{"compound": "4H-carborundum", "system": "substitutional Fe impurity at the Si site, 4H polytype, charge -1, spin 5/2, on the hexagonal site of Si, about C3v symmetry, nucleus: C with 4 Si at 1.88 to 1.89 Å, 4.76 Å from the atom with the most spin, mean of 3 alike", "method": "DFT-HSE06", "isotropic ¹³C hyperfine coupling a [MHz]": 1.95, "axial ¹³C hyperfine coupling b (A∥ = a + 2b) [MHz]": 0.42, "net spin on the atom (in its Voronoi cell) [electrons]": 0.013, "net s spin on the atom (in its PAW sphere) [electrons]": 0.002, "net p spin on the atom (in its PAW sphere) [electrons]": 0.007}